First-principles data

We ran r2SCAN+rVV10 with HSE06 band edges on F-43m BAs(110) on F-43m GaP(110) and found that its valence band discontinuity ΔE_v (positive if higher in BAs) is 0.814 eV and its conduction band discontinuity ΔE_c (positive if higher in BAs) is 0.355 eV.

When Fm-3m AgBr(100) on Fm-3m NaBr(100), fit 2 is calculated with r2SCAN+rVV10 with HSE06 band edges, the valence band discontinuity ΔE_v (positive if higher in AgBr) is 1.73 eV and the conduction band discontinuity ΔE_c (positive if higher in AgBr) is -1.66 eV.

When Fm-3m BaSe(100) on Fd-3m Si(111), fit 3 is calculated with r2SCAN+rVV10 with HSE06 band edges, the valence band discontinuity ΔE_v (positive if higher in BaSe) is -1.69 eV and the conduction band discontinuity ΔE_c (positive if higher in BaSe) is -0.143 eV.

We ran r2SCAN+rVV10 with HSE06 band edges on Cmc21 BaZnF4(010) on Fd-3m Mg2GeO4(110) and found that its valence band discontinuity ΔE_v (positive if higher in BaZnF4) is -1.09 eV and its conduction band discontinuity ΔE_c (positive if higher in BaZnF4) is 0.825 eV.

When loellingite FeAs2(101)/cubic ZrOS(100) is calculated with r2SCAN+rVV10 with HSE06 band edges, the valence band discontinuity ΔE_v (positive if higher in FeAs2) is 1.52 eV and the conduction band discontinuity ΔE_c (positive if higher in FeAs2) is -0.643 eV.

We ran r2SCAN+rVV10 with HSE06 band edges on tetragonal ZnP2(001)/orthorhombic Sb2S3(100) and found that its valence band discontinuity ΔE_v (positive if higher in ZnP2) is 0.378 eV and its conduction band discontinuity ΔE_c (positive if higher in ZnP2) is 0.719 eV.

We ran r2SCAN+rVV10 with HSE06 band edges on HfO2(010) [Pbca]/trigonal CaSb2O6(10-12), lattice match 2 and found that its valence band discontinuity ΔE_v (positive if higher in HfO2) is -0.505 eV and its conduction band discontinuity ΔE_c (positive if higher in HfO2) is 0.701 eV.

When tetragonal BaSrTi2O6(110) [perovskite (100)]/tetragonal PbTiO3(100) is calculated with r2SCAN+rVV10 with HSE06 band edges, the valence band discontinuity ΔE_v (positive if higher in BaSrTi2O6) is -0.907 eV and the conduction band discontinuity ΔE_c (positive if higher in BaSrTi2O6) is -0.459 eV.

We ran r2SCAN+rVV10 with HSE06 band edges on monoclinic SrAl4O7(001)/c-BN(110) and found that its valence band discontinuity ΔE_v (positive if higher in SrAl4O7) is -1.96 eV and its conduction band discontinuity ΔE_c (positive if higher in SrAl4O7) is -2.16 eV.

When CaFe2O4-type SrIn2O4(001)/cubic BP(100) is calculated with r2SCAN+rVV10 with HSE06 band edges, the valence band discontinuity ΔE_v (positive if higher in SrIn2O4) is -3.37 eV and the conduction band discontinuity ΔE_c (positive if higher in SrIn2O4) is -1.83 eV.

When wolframite InNbO4(010)/cubic MgTe2(100) is calculated with r2SCAN+rVV10 with HSE06 band edges, the valence band discontinuity ΔE_v (positive if higher in InNbO4) is -2.95 eV and the conduction band discontinuity ΔE_c (positive if higher in InNbO4) is 0.179 eV.

When Fm-3m AgBr(100) on F-43m AlAs(100) is calculated with r2SCAN+rVV10 with HSE06 band edges, the valence band discontinuity ΔE_v (positive if higher in AgBr) is -1.67 eV and the conduction band discontinuity ΔE_c (positive if higher in AgBr) is -1.71 eV.

When cubic AlAs(110)/tetragonal BaTiO3(110), lattice match 3 is calculated with r2SCAN+rVV10 with HSE06 band edges, the valence band discontinuity ΔE_v (positive if higher in AlAs) is 2.99 eV and the conduction band discontinuity ΔE_c (positive if higher in AlAs) is 1.68 eV.

We ran r2SCAN+rVV10 with HSE06 band edges on tetragonal InGaP2(112) [zincblende (110)]/mullite-type Bi2Al4O9(100) and found that its valence band discontinuity ΔE_v (positive if higher in InGaP2) is 1.57 eV and its conduction band discontinuity ΔE_c (positive if higher in InGaP2) is -0.505 eV.

We ran r2SCAN+rVV10 with HSE06 band edges on rhombohedral RbLaO2(10-14)/kesterite Cu2ZnSnS4(001) and found that its valence band discontinuity ΔE_v (positive if higher in RbLaO2) is -1.66 eV and its conduction band discontinuity ΔE_c (positive if higher in RbLaO2) is 1.76 eV.

We ran r2SCAN+rVV10 with HSE06 band edges on rhombohedral KHoS2(0001)/cubic ZnSe(111)B, lattice match 3 (remark: 4f levels left out) and found that its valence band discontinuity ΔE_v (positive if higher in KHoS2) is -0.785 eV and its conduction band discontinuity ΔE_c (positive if higher in KHoS2) is 0.0538 eV.

When monoclinic Ga4GeO8(001)/orthorhombic Ba3P4(110), lattice match 2 is calculated with r2SCAN+rVV10 with HSE06 band edges, the valence band discontinuity ΔE_v (positive if higher in Ga4GeO8) is -3.77 eV and the conduction band discontinuity ΔE_c (positive if higher in Ga4GeO8) is -0.592 eV.

We ran r2SCAN+rVV10 with HSE06 band edges on orthorhombic Ba5Sb4(100)/cubic SrTiO3(100) and found that its valence band discontinuity ΔE_v (positive if higher in Ba5Sb4) is 3.19 eV and its conduction band discontinuity ΔE_c (positive if higher in Ba5Sb4) is 0.564 eV.

When tetragonal InGaP2(112) [zincblende (110)]/hexagonal LaSeF(10-12) is calculated with r2SCAN+rVV10 with HSE06 band edges, the valence band discontinuity ΔE_v (positive if higher in InGaP2) is 0.937 eV and the conduction band discontinuity ΔE_c (positive if higher in InGaP2) is 0.270 eV.

When aragonite-type NdBO3(011)/TiO2(101) [P42/mnm], lattice match 2 is calculated with r2SCAN+rVV10 with HSE06 band edges (remark: 4f levels left out), the valence band discontinuity ΔE_v (positive if higher in NdBO3) is -0.352 eV and the conduction band discontinuity ΔE_c (positive if higher in NdBO3) is 2.70 eV.

We ran r2SCAN+rVV10 with HSE06 band edges on cubic CeO2(110)/cubic Rb2Se(110) and found that its valence band discontinuity ΔE_v (positive if higher in CeO2) is -1.54 eV and its conduction band discontinuity ΔE_c (positive if higher in CeO2) is -0.696 eV.

We ran r2SCAN+rVV10 with HSE06 band edges on tetragonal SrO2(001)/tetragonal GeO2(100) and found that its valence band discontinuity ΔE_v (positive if higher in SrO2) is 2.98 eV and its conduction band discontinuity ΔE_c (positive if higher in SrO2) is 3.94 eV.

When hexagonal MoSe2(0001)/stannite Ag2ZnSnS4(001) is calculated with r2SCAN+rVV10 with HSE06 band edges, the valence band discontinuity ΔE_v (positive if higher in MoSe2) is -0.0969 eV and the conduction band discontinuity ΔE_c (positive if higher in MoSe2) is -0.0205 eV.

When rock-salt KI(100)/trigonal CaZn2As2(0001) is calculated with r2SCAN+rVV10 with HSE06 band edges, the valence band discontinuity ΔE_v (positive if higher in KI) is -2.35 eV and the conduction band discontinuity ΔE_c (positive if higher in KI) is 1.15 eV.

When orthorhombic Na2S5(110)/cubic InP(110) is calculated with r2SCAN+rVV10 with HSE06 band edges, the valence band discontinuity ΔE_v (positive if higher in Na2S5) is -0.488 eV and the conduction band discontinuity ΔE_c (positive if higher in Na2S5) is 0.910 eV.

We ran r2SCAN+rVV10 with HSE06 band edges on rhombohedral BaTiF6(11-20)/tetragonal CuAlS2(101) and found that its valence band discontinuity ΔE_v (positive if higher in BaTiF6) is -5.43 eV and its conduction band discontinuity ΔE_c (positive if higher in BaTiF6) is -1.93 eV.

When perovskite LaRhO3(110)/orthorhombic RuP2(010) is calculated with r2SCAN+rVV10 with HSE06 band edges, the valence band discontinuity ΔE_v (positive if higher in LaRhO3) is -0.311 eV and the conduction band discontinuity ΔE_c (positive if higher in LaRhO3) is 0.789 eV.

We ran r2SCAN+rVV10 with HSE06 band edges on trigonal La2O2Se(0001)/hexagonal MoS2(0001), lattice match 2 and found that its valence band discontinuity ΔE_v (positive if higher in La2O2Se) is 0.624 eV and its conduction band discontinuity ΔE_c (positive if higher in La2O2Se) is 2.44 eV.

We ran r2SCAN+rVV10 with HSE06 band edges on TiSi2-type RuAl2(001)/orthorhombic BaH2(001) and found that its valence band discontinuity ΔE_v (positive if higher in RuAl2) is 2.70 eV and its conduction band discontinuity ΔE_c (positive if higher in RuAl2) is -0.591 eV.

We ran r2SCAN+rVV10 with HSE06 band edges on Pnma LaLuO3(100) on R-3 CaSnO3(10-14) and found that its valence band discontinuity ΔE_v (positive if higher in LaLuO3) is 0.559 eV and its conduction band discontinuity ΔE_c (positive if higher in LaLuO3) is 2.31 eV.

We ran r2SCAN+rVV10 with HSE06 band edges on hexagonal SrP(10-10)/cubic MgSe(100) and found that its valence band discontinuity ΔE_v (positive if higher in SrP) is 1.56 eV and its conduction band discontinuity ΔE_c (positive if higher in SrP) is 0.161 eV.

We ran r2SCAN+rVV10 with HSE06 band edges on F-43m AlAs(110) on Fd-3m Ge(110) and found that its valence band discontinuity ΔE_v (positive if higher in AlAs) is -1.29 eV and its conduction band discontinuity ΔE_c (positive if higher in AlAs) is 0.0192 eV. As measured, the interface of Ge with AlAs has a valence band offset of 0.93 eV (Ge's edge is the higher, 300 K) and a conduction band offset of 0.55 eV (AlAs's edge is the higher, 300 K).